DFT results

r2SCAN gives H_O (one H on an O site) in amorphous In-Ga-Zn oxide with In:Ga:Zn = 10:1:1 (H attached to Ga at a distance of 1.55 Å, q = -1, no O closer to H than the one at 2.75 Å) (remark: a learned potential made the glass; this method's wavenumbers just missed their lab check) a frequency of the highest harmonic H mode of 1922 cm^-1 and a Bader charge on H of -0.41 e.
r2SCAN-D4//ωB97X-D3(BJ) gives gaseous SiMe2(OtBu) (name: (tert-butoxo)dimethylsilicon) (remark: not checked against measurements) a vertical ionization potential of 7.01 eV, an adiabatic ionization potential of 5.83 eV, an EA_v of 0.19 eV, an AEA of 0.80 eV and a vertical detachment energy of the anion of 1.36 eV.
ωB97M-V/C-PCM//B3LYP-D4 predicts that the aqueous cleavage of the Si-O bond of Si(OH)3-OPO(OH)2 (a cluster model of phosphosilicate glass) by HF with H3O⁺ (reactants plus 3 explicit H2O, preformed etchant complex conc. 1 M, associative mechanism) (remark: this method missed its lab check) has a Gibbs free energy of the product complex relative to the separated reactants at 25 °C of -19.2 kJ/mol.
r2SCAN predicts that an N DB with two Si back bonds and one Ga back bond near the Si₃N₄/GaN interfaces on the polar faces (1.3 Å into the amorphous Si3N4 from interface 1, the Ga face, (0001), of GaN against Si3N4, total charge 0, reaction: N• + H2 → N-H + H) (remark: one path at one site in one model; the H2 is bound to the site; the released atom ends up bonded, not free; a doubtful saddle; no saddle lies above both ends; not checked against measurements) has a barrier height for the reverse reaction of 0.43 eV.
ωB97M-V//ωB97X-D3(BJ) predicts that gas-phase dissociative attachment (e + FeF(CO) → CO + FeF⁻) (remark: not checked against measurements) has a thermochemical threshold Eth(0 K) of -0.32 eV.
HSE06 on r2SCAN geometries gives an O atom (bonded to 2 Ga and 1 Zn; 3.13 Å from the defect) at interstitial H (charge -1; as a hydroxyl; nearest metals Zn at 2.4 Å, Ga at 2.5 Å, In at 2.5 Å, In at 3.0 Å and Ga at 3.2 Å) in amorphous oxide with a metal composition of In:Ga:Zn = 2:2:1 (remark: such values missed their lab check; a learned potential made the glass; it may ionize in a larger cell; metals trap two of the electrons, and in HSE06 such forms are almost never as stable as charge +1) an electric quadrupole coupling constant C_Q of the O-17 nucleus of 5.83 MHz.
optB88-vdW on rev-vdW-DF2 geometries predicts that an ordered monolayer of the sulfonic acid C18H38O3S (R-SO3H → RSO3* + H*, R = octadecyl, H* on a surface anion) on pristine m-WO₃(001) (1.84 molecules/nm², 1 per cell) (remark: this kind of calculation missed its lab check; such changes were mostly too negative; protons moved, so the layer isn't quite the equation's product) has a Φ_coated − Φ_uncoated (step in E_vac at zero band bending) of -0.47 eV.
r2SCAN+rVV10 predicts that rock-salt MgO with 4 Be for Mg in 16 formula units (one quasi-random cell, (111) film clamped to the lattice of TiN, space group P1, pseudocubic axes a ≤ b ≤ c) (remark: this method missed its lab check; for one orientation of the dopants; r2SCAN+rVV10 missed a lab check of how strain shifts anatase's soft mode) has an a-axis soft-mode frequency of 398 cm^-1, a soft-mode frequency along the b axis of 364 cm^-1, an ω_soft (E ∥ c) of 364 cm^-1, an a-axis soft-mode contribution normalized to the a-axis ionic dielectric constant of 0.08, a ratio of the soft-mode dielectric strength to the ionic permittivity along b of 0.06 and a relative contribution of the soft mode to the lattice dielectric constant along c of 0.06.
r2SCAN gives F interstitial at the C-core 90° basal Shockley partial dislocation in silicon carbide (SiC) (No. 186) (4H polytype, Burgers vector 1/3⟨1-100⟩, line along ⟨11-20⟩, glide plane (0001), core structure: glide set, with the single-period reconstruction, one defect per 12.3 Å of line) (remark: this method missed its lab check in Si; the clean core has a lower form, which was corrected for; the core shifts or is rebuilt, so it depends on the defects' spacing) a defect–dislocation interaction energy, attraction counted as positive, Fermi energy 0.51 eV above the valence band edge of 4.80 eV and a defect–dislocation interaction energy, attraction counted as positive, Fermi energy 2.07 eV above the valence band edge of 1.61 eV.
harmonic transition-state theory on rev-vdW-DF2 gives the reaction Ir(EtCp)(cod)* → Ir(cyclo[C(CHCH3)CHCHCHCH])(cod)* + H* on Ir(111) precovered with 1.2 (EtCp) per nm² (1.61 nm² cell, cod: 1,5-cyclooctadiene) (remark: this method missed its lab check on clean surfaces' barriers; the barrier may be too high, as the path starts above the reactants' lowest state; any barrier to entering the layer is left out; may be too fast, as any rise to the separated fragments isn't counted) a log10 of the probability of reaction per impinging gas molecule at 300 °C, provided the layer does not block it of -1.2.
r2SCAN gives an In atom (bonded to 6 O; 3.28 Å from the defect) at an O vacancy (charge 0; the missing O was bonded to 3 In; nearest metals In at 1.7 Å, In at 1.8 Å, In at 2.8 Å, In at 3.3 Å and In at 3.7 Å) in In-Zn-O in the amorphous phase (In:Zn at. ratio 2:1) (remark: not checked against measurements; a learned potential made the glass; with the core hole its sign may differ) an initial-state In 1s core-level binding energy shift relative to the In average in the defect-free film of 0.01 eV and an initial-state contribution to the In 1s binding energy shift, referenced to the same atom with no defect present of -0.10 eV.
r2SCAN+rVV10 gives planar-constrained hexagonal h-Al₀.₈₃Sc₀.₁₇N with 8.33% of the cations replaced by Y (zero stress, one Al₃₆Sc₈Y₄N₄₈ special quasirandom structure (SQS)) a CN_eff(N) of 4.4 and a mean bond length around N of 2.002 Å.
PBE0-D3(BJ) on r2SCAN+rVV10 geometries predicts that one He atom in AlN in non-crystalline form (deepest energy well in a single cell, centered 2.09 Å from the closest atom of the undisturbed matrix, with a closest contact of 2.13 Å between He and Al) (remark: not checked against measurements; a learned potential made the glass) has a ΔE_sol (free gas → dissolved state, negative if exothermic) of 0.59 eV.
PBEsol gives monoclinic P21/c HfO₂ doped with 6.25% Ti on the cation sites (coherent with the (111) plane of the polar phase at -3% biaxial strain, in its own most stable orientation, one SQS supercell (Hf₃₀Ti₂O₆₄)) (remark: not checked against measurements; the monoclinic phase is strongly distorted) an average low-frequency dielectric constant at constant strain of 22.6, an εzz(0) at fixed strain, z along the film normal, long axis ≈55° and twofold axis ≈55° from z, z within its acute angle of 21.4, an average high-frequency dielectric constant ε∞ of 5.07, a lowest principal clamped static permittivity ε^S of 15.6, an intermediate principal static dielectric constant (strain-clamped) of 20.8 and a maximum principal static dielectric constant, strain-clamped of 31.3.
HSE06+D3(BJ) predicts that an O vacancy near the interface of an amorphous SiO₂ layer on a MoS₂ monolayer (2.7 Å from interface 1 in a-SiO₂, coordinated by 2 Si) (remark: one site in one model; not converged with the cell's size; this method missed its lab check; includes rebonding) has a 1D configuration coordinate offset ΔQ, charge states +2/0 of 33.2 amu^½ Å.
r2SCAN predicts that GaN (P63mc) (wurtzite structure, under a constant hydrostatic tension of 2 GPa, in tension along [0001], other stresses relaxed, stress and strain counted from the hydrostatic state) has a deformation enthalpy at 13.2% elongation of 184.0 meV/atom, a deformation enthalpy at 13.8% elongation of 196.6 meV/atom, a deformation enthalpy at 14.4% elongation of 210.3 meV/atom and a deformation enthalpy at 15% elongation of 223.9 meV/atom.